DFT results

When Ag2RaS4Si in #23 is calculated with r²SCAN shifted to the HSE06 gap, the refractive index at 589 nm (along a) is 2.47, the refractive index at 589 nm (along b) is 2.46 and the refractive index at 589 nm (along c) is 2.36.